ordered Mg0.25Hg0.25Zn0.5Se0.75S0.25 in Cm, No. 8
functional: r2SCANh+SOC
energy of mixing ΔE_mix (reference states: MgHgZn2Se4 and MgHgZn2S4, both in space group Cm): -8.876 meV/atom

ordered Mg0.25Hg0.25Zn0.5Se0.5S0.5 in Cm, No. 8
functional: OFR2
energy of mixing ΔE_mix (reference states: MgHgZn2Se4 and MgHgZn2S4, both in space group Cm): 0.516 meV/atom

MgHgZn2SeS3 in Cm
functional: PBEsol+D3(BJ)
remark: doubtful: it includes the strain energy of another functional's geometry
energy of mixing ΔE_mix (reference states: MgHgZn2Se4 and MgHgZn2S4, both in space group Cm): -8.507 meV/atom